r2SCAN gives NiMo17N36 (01-15) (space group R3m) a γ_surf of 2.32 J/m2.
r2SCAN predicts that Pt15MoSe16 (space group Fmm2) has a bulk modulus K of 104 GPa.